a-SiO₂ surface at a coverage of 4.1 OH/nm², band of the torsion of CH3 bonded to N (mixed with the skeletal bend at Si bonded to two C, N and O; skeletal bend at Si bonded to four O; 2 modes per cell) at the reacting site after the step O-H* + SiMe3(NMe2) → O-SiMe2(NMe2)* + CH4, supercell cross-section 1.5 nm² by r2SCAN+rVV10 (remark: such values missed their lab check in r2SCAN+rVV10; one small patch, and a learned potential made the glass; noisy force constants; the product may have lower forms; less sure, as it couples to atoms that were held) → harmonic freq. (intensity-weighted avg.) 329 cm⁻¹, harmonic frequency of the deuterated isotopologue (D replacing H) 265 cm⁻¹